HSE06 gives Hg2ZnCd3Se6 (space group P1) a formation energy of -0.63 eV/atom.
PBEsol predicts that Ta2Ti2Ir3Rh (space group Fmmm, orthorhombic) has a formation energy of -0.66 eV/atom.